First-principles data

non-crystalline HfO2 carrying OH at 6.7 nm⁻², recoil ejection of Hf(OH) from the surface, surface-normal impulse toward the vacuum on all of Hf(OH), linked to the slab by 5 Hf–O bonds, its Hf located 3.64 Å below the uppermost atom, 1.19 nm² cell at 0 K | HSE06 on r2SCAN geometries (remark: not checked against measurements; a learned potential made the glass) | neutral Hf(OH) removal energy at frozen geometry: 19.91 eV
(111)-oriented aluminum with 3.6 × 10¹⁴ chlorine atoms/cm² added to its bare surface, recoil ejection of Cl from the surface, outermost Cl atom with 1 Cl-Al bond to the surface, recoil along the outward surface normal, 0.83 nm² cell, 0 K | r2SCAN+rVV10 on r2SCAN geometries (remark: the same calculation in r2SCAN missed its lab check on differences between elements' cohesive energies) | unrelaxed binding energy of Cl (cost of removal as a neutral atom, all atoms fixed): 4.65 eV